First-principles data

a fit to the RPA's screening (on r²SCAN's bands) run on TlBiCl6 (space group C2) finished: range-separation parameter = 1.20 Å⁻¹